Calculated properties

compound  system  method  remark  result
gas-phase reaction Bi(OiPr)3 → Bi(OH)(OiPr)2 + propene  -  ωB97M(2)//PBE0-D3(BJ)  not checked against measurements  single-step barrier height in enthalpy at 298 K 244.5 kJ/mol
gas-phase reaction Sn(tBu)(NMe2)3 + H2O → Sn(tBu)(NMe2)2(OH) + HNMe2  -  PBE0-D3(BJ)  not checked against measurements; the reactants first form a complex; the barrier from the reactants' complex may be much higher  one-step barrier height in enthalpy at 298 K with respect to the free reactants -9.4 kJ/mol; entropy of the transition state relative to the separated reactants at 298 K and 1 bar, single step -168 J/(mol K)
the gas-phase reaction Si(OiPr)4 + NH3 → Si(NH2)(OiPr)3 + iPrOH  -  ωB97M(2)//PBE0-D3(BJ)  not checked against measurements; the barrier from the reactants' complex may be much higher  one-step barrier height in enthalpy at 298 K with respect to the free reactants 126.2 kJ/mol
gas-phase protolysis Ru(EtCp)(dmpd) + N2H4 → Ru(NH2NH)(dmpd) + EtCpH  EtCpH: 1-ethylcyclopentadiene, dmpd: 2,4-dimethylpentadienyl  ωB97M-V//ωB97X-D3(BJ)  this method missed its lab check on activation energies; the saddle lies below the separated products; part of the path wasn't followed, so the barrier may be higher  activation enthalpy ΔH‡ at 298 K for the singlet pathway from isolated reactants 159.0 kJ/mol